DFT results

compound  space group  method  remark  result
PdSi  P4/nmm  PET-OMAD-S (machine-learned potential)  -  second-order elastic constant C44 65.79 GPa; VRH Poisson's ratio 0.370
Ta-W-Ru compound Ta3W2Ru  P3m1  PET-MAD-S 1.6 (machine-learned potential)  -  second-order elastic constant C44 85.25 GPa; VRH Poisson's ratio 0.319; polycrystalline longitudinal elastic wave velocity v_l 4.336 km/s; S-wave velocity of the polycrystalline material 2.235 km/s; Debye temperature from elastic wave velocities 293.2 K
Ga2SnTe  I-42d  DFT (LDA)  -  second-order elastic constant C44 33.77 GPa; VRH Poisson's ratio 0.263; polycrystalline longitudinal elastic wave velocity v_l 3.853 km/s; S-wave velocity of the polycrystalline material 2.185 km/s; Debye temperature from elastic wave velocities 236.6 K
LiZrRuSb (lithium zirconium ruthenium antimonide)  F-43m  DFT-PBEsol  -  second-order elastic constant C44 92.70 GPa; VRH Poisson's ratio 0.284; polycrystalline longitudinal elastic wave velocity v_l 5.464 km/s; S-wave velocity of the polycrystalline material 3.000 km/s; Debye temperature from elastic wave velocities 393.2 K
Ag2TeI6  R-3  PET-OMat-S+D3(BJ) (machine-learned potential)  -  second-order elastic constant C44 7.12 GPa; VRH Poisson's ratio 0.305
SrIrRhO6 (strontium iridium rhodium oxide)  P312  MACE-MPA-0 (machine-learned potential)  -  second-order elastic constant C44 24.69 GPa; VRH Poisson's ratio 0.332; polycrystalline longitudinal elastic wave velocity v_l 4.454 km/s; S-wave velocity of the polycrystalline material 2.235 km/s; Debye temperature from elastic wave velocities 305.8 K
ordered Hf0.8Zr0.2  I4/m  SevenNet-l3i5 (machine-learned potential)  -  second-order elastic constant C44 24.41 GPa; VRH Poisson's ratio 0.393; polycrystalline longitudinal elastic wave velocity v_l 3.395 km/s; S-wave velocity of the polycrystalline material 1.424 km/s; Debye temperature from elastic wave velocities 169.3 K
AuV4SiC2  P-6m2  PET-MAD-S 1.6 (machine-learned potential)  -  second-order elastic constant C44 111.5 GPa; VRH Poisson's ratio 0.280; polycrystalline longitudinal elastic wave velocity v_l 6.369 km/s; S-wave velocity of the polycrystalline material 3.522 km/s; Debye temperature from elastic wave velocities 514.0 K
CaLa2Te3 (calcium lanthanum telluride)  P-3m1  PET-OMat-S (machine-learned potential)  -  second-order elastic constant C44 37.62 GPa; VRH Poisson's ratio 0.300; polycrystalline longitudinal elastic wave velocity v_l 3.587 km/s; S-wave velocity of the polycrystalline material 1.917 km/s; Debye temperature from elastic wave velocities 197.4 K
ordered Rb0.5K0.5ZnAs  P-3m1  PET-OMAD-S (machine-learned potential)  -  second-order elastic constant C44 15.09 GPa; VRH Poisson's ratio 0.227; polycrystalline longitudinal elastic wave velocity v_l 3.997 km/s; S-wave velocity of the polycrystalline material 2.375 km/s; Debye temperature from elastic wave velocities 261.7 K
Ti-Fe-Al compound TiFe3Al2  P4/mmm  PET-OMat-S (machine-learned potential)  -  second-order elastic constant C44 97.32 GPa; VRH Poisson's ratio 0.273; polycrystalline longitudinal elastic wave velocity v_l 6.730 km/s; S-wave velocity of the polycrystalline material 3.760 km/s; Debye temperature from elastic wave velocities 540.0 K
Mg2Co3As (magnesium cobalt arsenide)  R-3m  SevenNet-0 (machine-learned potential)  -  second-order elastic constant C44 52.51 GPa; VRH Poisson's ratio 0.335; polycrystalline longitudinal elastic wave velocity v_l 5.453 km/s; S-wave velocity of the polycrystalline material 2.718 km/s; Debye temperature from elastic wave velocities 379.5 K
ordered Hg0.25Zn0.75S0.75Se0.25  R3m  Stillinger-Weber (force field)  -  second-order elastic constant C44 23.78 GPa; VRH Poisson's ratio 0.347; polycrystalline longitudinal elastic wave velocity v_l 4.683 km/s; S-wave velocity of the polycrystalline material 2.265 km/s; Debye temperature from elastic wave velocities 271.4 K
KCu4P3 (potassium copper phosphide)  R-3m  PET-OMat-S (machine-learned potential)  -  second-order elastic constant C44 26.83 GPa; VRH Poisson's ratio 0.314; polycrystalline longitudinal elastic wave velocity v_l 4.642 km/s; S-wave velocity of the polycrystalline material 2.418 km/s; Debye temperature from elastic wave velocities 309.7 K
CuSiSbS  R3m  PET-OMAD-S (machine-learned potential)  -  second-order elastic constant C44 20.50 GPa; VRH Poisson's ratio 0.303; polycrystalline longitudinal elastic wave velocity v_l 4.707 km/s; S-wave velocity of the polycrystalline material 2.503 km/s; Debye temperature from elastic wave velocities 300.6 K
BeOsGe (beryllium osmium germanide)  I4mm  PET-OMat-S (machine-learned potential)  -  second-order elastic constant C44 166.0 GPa; VRH Poisson's ratio 0.227; polycrystalline longitudinal elastic wave velocity v_l 5.694 km/s; S-wave velocity of the polycrystalline material 3.382 km/s; Debye temperature from elastic wave velocities 482.6 K
ScRhZn2  I4/mmm  PET-OMat-S (machine-learned potential)  -  second-order elastic constant C44 78.63 GPa; VRH Poisson's ratio 0.340; polycrystalline longitudinal elastic wave velocity v_l 4.761 km/s; S-wave velocity of the polycrystalline material 2.344 km/s; Debye temperature from elastic wave velocities 313.4 K
Hf-Ir-Cu-In compound HfIrCuIn  F-43m  DFT-HSE06  -  second-order elastic constant C44 80.39 GPa; VRH Poisson's ratio 0.369
Al4ZnP4S  R3m  MACE-MPA-0 (machine-learned potential)  -  second-order elastic constant C44 32.63 GPa; VRH Poisson's ratio 0.306; polycrystalline longitudinal elastic wave velocity v_l 7.263 km/s; S-wave velocity of the polycrystalline material 3.839 km/s; Debye temperature from elastic wave velocities 465.7 K
SnGeSi4  P3m1  DFT-PBEsol  -  second-order elastic constant C44 43.43 GPa; VRH Poisson's ratio 0.243; calculated Vickers hardness (empirical relation) 7.044 GPa; polycrystalline longitudinal elastic wave velocity v_l 6.085 km/s; S-wave velocity of the polycrystalline material 3.545 km/s; Debye temperature from elastic wave velocities 413.8 K
HfTiP (hafnium titanium phosphide)  P-62m  PET-MAD-S 1.6 (machine-learned potential)  -  second-order elastic constant C44 89.91 GPa; VRH Poisson's ratio 0.276; polycrystalline longitudinal elastic wave velocity v_l 5.197 km/s; S-wave velocity of the polycrystalline material 2.890 km/s; Debye temperature from elastic wave velocities 379.9 K
TiZrInGa  P4mm  SevenNet-l3i5 (machine-learned potential)  doubtful: it relaxed to a cell whose proportions differ from the given one's by over 8%  second-order elastic constant C44 30.46 GPa; VRH Poisson's ratio 0.409; polycrystalline longitudinal elastic wave velocity v_l 4.151 km/s; S-wave velocity of the polycrystalline material 1.631 km/s; Debye temperature from elastic wave velocities 205.9 K
ordered Sn0.5Ge0.5Se2  P-42c  PET-OMat-S (machine-learned potential)  -  second-order elastic constant C44 13.69 GPa; VRH Poisson's ratio 0.296; polycrystalline longitudinal elastic wave velocity v_l 2.649 km/s; S-wave velocity of the polycrystalline material 1.426 km/s; Debye temperature from elastic wave velocities 151.2 K
Mg3SnS4 (magnesium tin sulfide)  P4/mmm  PET-OMAD-S (machine-learned potential)  -  second-order elastic constant C44 32.72 GPa; VRH Poisson's ratio 0.253; polycrystalline longitudinal elastic wave velocity v_l 5.941 km/s; S-wave velocity of the polycrystalline material 3.416 km/s; Debye temperature from elastic wave velocities 421.6 K